Computed values

monoclinic Br2Se2Zr (space group C2/m), S on the Br site (S_Br), 1 in every 12 substituted | HSE06+D3 | a 6.763 Å | unit cell dimension b 12.50 Å | unit-cell parameter c 7.186 Å | average distance from the impurity site to the 2 nearest atoms 2.471 Å | ΔV/V (per-atom volumes) -0.194 %
trigonal NbS8Ta2W (space group P3m1), neutral vacant S site (Va_S) (site 8 of 8), 48-atom cell, μi = μi(pure element) | PET-OMat-S (machine-learned potential) (remark: doubtful: it includes the strain energy of another functional's geometry) | energy of formation 3.52 eV
tetragonal AsGdOZn (space group P4/nmm), (100) slab, 7.9 Å thick film | DFT (PBEsol) | total magnetic moment per atom 1.75 μ_B/atom
triclinic AgAs2K2LiRb2 (space group P-1) | HSEsol (remark: doubtful) | mh* (harmonic average over directions) 3.674 mₑ
tetragonal NSc2SnTi (space group P4/mmm), P on the N site (P_N), 1 in every 6 substituted | DFT (r2SCAN) | substitutional energy 2.36 eV
Ni2SeS3 (space group P-3m1), sheet, 1 layer | MS1 | E_vac − E_CBM 5.04 eV
monoclinic AsSc5Te5 (space group C2/m), (100) slab, 18.1 Å thick film | SOGGA (remark: doubtful: it includes the strain energy of another functional's geometry) | surface energy γ 1.09 J/m^2
monoclinic CaF5Zn (space group C2/c) | r2SCAN+D4 | DOS within ~0.4 eV of EF 0.547 states/eV per atom